Si2CGe (space group Cm), under +2% of biaxial strain in the (10-10) plane (on the ordered crystal's own axes) | optB88-vdW | density of states within about 0.4 eV of the Fermi level: 0.230 states/eV per atom
moncheite (PtTe2), neutral tellurium antisite on the platinum site, 27-atom simulation cell | LAK | density of states within about 0.4 eV of the Fermi level: 0.395 states/eV per atom
PdPt3Ge4 (space group Pm, monoclinic) | PBE | density of states within about 0.4 eV of the Fermi level: 0.272 states/eV per atom
ZrTi7N4 (space group Amm2), neutral Ti vacancy (site 2 of 4), 24-atom cell | PBEsol | density of states within about 0.4 eV of the Fermi level: 0.637 states/eV per atom
AlCu (space group P4/mmm) | PBE+D3(BJ) | density of states within about 0.4 eV of the Fermi level: 0.283 states/eV per atom
PtCdInZn (space group P4mm, tetragonal) | revPBE | density of states within about 0.4 eV of the Fermi level: 0.257 states/eV per atom
V3CN2 (space group P-3m1, trigonal), neutral vacant vanadium site (next to 6 N), 24-atom simulation cell | LDA | density of states within about 0.4 eV of the Fermi level: 0.639 states/eV per atom
Mg5S4Te (space group R-3m, rhombohedral), neutral vacant magnesium site (site 3 of 3), 30-atom simulation cell | PBEsol | density of states within about 0.4 eV of the Fermi level: 0.171 states/eV per atom
CoZnO2 (space group R-3m) | LDA (remark: not the ground state) | density of states within about 0.4 eV of the Fermi level: 0.578 states/eV per atom | spin polarisation near the Fermi level: -97.13 % | largest spin moment on one atom: 2.557 μB
NbWTe4 (space group Cm, monoclinic), phosphorus atom occupying a tellurium lattice site (site 2 of 4), substituted fraction x = 1/24 | LDA | density of states within about 0.4 eV of the Fermi level: 0.482 states/eV per atom
TiTaSi4 (space group Amm2, orthorhombic), germanium atom occupying a silicon lattice site (site 3 of 4), 5% Ge substitution | PBEsol | density of states within about 0.4 eV of the Fermi level: 0.408 states/eV per atom
Hf2TiN3 (space group I4/mmm, tetragonal), tin atom occupying a hafnium lattice site, substituted fraction x = 1/10 | PBEsol | density of states within about 0.4 eV of the Fermi level: 0.353 states/eV per atom
B2 MnZn (space group Pm-3m, cubic), aluminum atom occupying a zinc lattice site, substituted fraction x = 1/16 | r2SCAN+rVV10 | density of states within about 0.4 eV of the Fermi level: 0.414 states/eV per atom | net spin moment of the cell: 0.000 μB | largest spin moment on one atom: 3.780 μB
VN (space group P63/mmc, hexagonal), sulfur atom occupying a nitrogen lattice site, 25% S substitution | PBEsol | density of states within about 0.4 eV of the Fermi level: 0.601 states/eV per atom
Co3GeSnS2 (space group R-3m, rhombohedral), lithium atom occupying a germanium lattice site, substituted fraction x = 1/4 | PBEsol (remark: doubtful: the average over energy may be far from the value at the Fermi level itself, and can even change the other way) | density of states within about 0.4 eV of the Fermi level: 0.542 states/eV per atom
Ga4AlBi5 (space group Cm, monoclinic), germanium atom occupying a gallium lattice site (site 1 of 2), substituted fraction x = 1/12 | AM05 | density of states within about 0.4 eV of the Fermi level: 0.126 states/eV per atom